Simulation summary

1. AmSe2I2 (space group P-1, no. 2): r2SCAN+rVV10 monolayer work function 5.95 eV, net magnetic moment of the monolayer 5 μB per formula unit, out-of-plane distance between a layer's outermost nuclei 4.44 Å, interlayer spacing in the crystal 6.98 Å, shortest interlayer contact 3.67 Å
2. Ca2NiO3Br (space group P4/nmm, no. 129): r2SCAN+U+rVV10 monolayer work function 6.60 eV, net magnetic moment of the monolayer 1 μB per formula unit, out-of-plane distance between a layer's outermost nuclei 12.07 Å, layer strain upon isolation from the bulk -0.2 %, interlayer spacing in the crystal 14.83 Å, shortest interlayer contact 3.87 Å
3. CrSnSe3 (space group P21/m, no. 11): r2SCAN+rVV10 monolayer work function 5.44 eV, out-of-plane distance between a layer's outermost nuclei 6.32 Å, interlayer spacing in the crystal 9.21 Å, shortest interlayer contact 3.78 Å
4. TaVS4 (space group P2/m, no. 10): r2SCAN+rVV10 monolayer work function 5.82 eV, out-of-plane distance between a layer's outermost nuclei 2.95 Å, layer strain upon isolation from the bulk 0.0 %, interlayer spacing in the crystal 5.98 Å, shortest interlayer contact 3.56 Å
5. PdCrSe4 (space group C2/m, no. 12): r2SCAN+rVV10 monolayer work function 5.88 eV, out-of-plane distance between a layer's outermost nuclei 2.98 Å, interlayer spacing in the crystal 5.27 Å, shortest interlayer contact 3.29 Å
6. PdInTe4 (space group C2/m, no. 12): r2SCAN+rVV10 monolayer work function 5.09 eV, out-of-plane distance between a layer's outermost nuclei 3.51 Å, interlayer spacing in the crystal 5.40 Å, shortest interlayer contact 3.30 Å
7. CrSbTe4 (space group C2/m): r2SCAN+rVV10 monolayer work function 5.28 eV, net magnetic moment of the monolayer 2.47 μB per formula unit, out-of-plane distance between a layer's outermost nuclei 3.41 Å, interlayer spacing in the crystal 5.91 Å, shortest interlayer contact 3.42 Å
8. PtInTe4 (space group C2/m): r2SCAN+rVV10 monolayer work function 5.10 eV, out-of-plane distance between a layer's outermost nuclei 3.48 Å, interlayer spacing in the crystal 5.55 Å, shortest interlayer contact 3.36 Å
9. PdCr2Te6 (space group P-31m, no. 162): r2SCAN+rVV10 monolayer work function 5.27 eV, net magnetic moment of the monolayer 5.34 μB per formula unit, out-of-plane distance between a layer's outermost nuclei 3.32 Å, layer strain upon isolation from the bulk -6.1 %, interlayer spacing in the crystal 5.76 Å, shortest interlayer contact 3.61 Å
10. MnFeSe4 (space group C2/m, no. 12): r2SCAN+rVV10 monolayer work function 5.27 eV, net magnetic moment of the monolayer 3.01 μB per formula unit, out-of-plane distance between a layer's outermost nuclei 2.82 Å, interlayer spacing in the crystal 5.59 Å, shortest interlayer contact 3.47 Å
11. CrIrTe4 (space group C2/m, no. 12): r2SCAN+rVV10 monolayer work function 5.23 eV, net magnetic moment of the monolayer 2.87 μB per formula unit, out-of-plane distance between a layer's outermost nuclei 3.29 Å, interlayer spacing in the crystal 5.75 Å, shortest interlayer contact 3.56 Å
12. NiCr2Te6 (space group P-31m, no. 162): r2SCAN+rVV10 monolayer work function 5.26 eV, net magnetic moment of the monolayer 5.32 μB per formula unit, out-of-plane distance between a layer's outermost nuclei 3.21 Å, layer strain upon isolation from the bulk -5.6 %, interlayer spacing in the crystal 5.84 Å, shortest interlayer contact 3.69 Å
13. Co3PdSe8 (space group C2/m, no. 12): r2SCAN+rVV10 monolayer work function 5.75 eV, net magnetic moment of the monolayer 0.29 μB per formula unit, out-of-plane distance between a layer's outermost nuclei 2.78 Å, interlayer spacing in the crystal 5.03 Å, shortest interlayer contact 3.08 Å
14. MnSnSe4 (space group C2/m, no. 12): r2SCAN+rVV10 monolayer work function 5.86 eV, net magnetic moment of the monolayer 2.96 μB per formula unit, out-of-plane distance between a layer's outermost nuclei 3.04 Å, interlayer spacing in the crystal 5.95 Å, shortest interlayer contact 3.54 Å
15. Cm2SiBr2 (space group P-3m1, no. 164): r2SCAN+rVV10 monolayer work function 4.67 eV, net magnetic moment of the monolayer 14 μB per formula unit, out-of-plane distance between a layer's outermost nuclei 6.84 Å, layer strain upon isolation from the bulk 0.0 %, interlayer spacing in the crystal 9.89 Å, shortest interlayer contact 3.90 Å
16. TaSbSe4 (space group C2/m, no. 12): r2SCAN+rVV10 monolayer work function 5.27 eV, out-of-plane distance between a layer's outermost nuclei 3.11 Å, layer strain upon isolation from the bulk -0.2 %, interlayer spacing in the crystal 6.06 Å, shortest interlayer contact 3.60 Å